{"compound": "a free-standing (101) film of 6 cation layers cut from polar orthorhombic (Pca21) HfO2", "system": "polar axis c, bare", "method": "r²SCAN+rVV10", "remark": "not checked against measurements; it may have no barrier to the lower form; only metastable", "mean bond length in cation plane 1 from the P+ surface [Å]": 2.031, "mean bond length in cation plane 2 from the P+ surface [Å]": 2.139, "mean bond length in cation plane 3 from the P+ surface [Å]": 2.115, "mean bond length in cation plane 4 from the P+ surface [Å]": 2.136, "mean bond length in cation plane 5 from the P+ surface [Å]": 2.109, "mean bond length in cation plane 6 from the P+ surface [Å]": 2.063}
{"compound": "slab model of the antipolar orthorhombic Pbca Hf0.5Zr0.5O2 (211) surface (free-standing, 2 cation layers)", "system": "clean slab, Hf and Zr on alternating planes, indexed to a 10.0 × 5.2 × 5.1 Å bulk cell", "method": "r²SCAN+rVV10", "remark": "not checked against measurements; it may have no barrier to the lower form; only metastable", "mean nearest-neighbor cation–anion distance in cation layer 1 from the face with higher E_vac [Å]": 2.113, "mean nearest-neighbor cation–anion distance in cation layer 2 from the face with higher E_vac [Å]": 2.115}
{"compound": "freestanding (001)-oriented ZrO2 thin film 8 cation layers thick, cut from the ferroelectric orthorhombic Pca2_1 phase", "system": "polar c axis, 27 Å² surface cell with 2 H2O adsorbed per face and 1 H⁺ moved from the P+ face to the P− face", "method": "r²SCAN+rVV10", "remark": "not checked against measurements", "mean bond length in cation plane 1 from the P+ surface [Å]": 2.147, "mean bond length in cation plane 2 from the P+ surface [Å]": 2.150, "mean bond length in cation plane 3 from the P+ surface [Å]": 2.149, "mean bond length in cation plane 4 from the P+ surface [Å]": 2.149, "mean bond length in cation plane 5 from the P+ surface [Å]": 2.148, "mean bond length in cation plane 6 from the P+ surface [Å]": 2.147}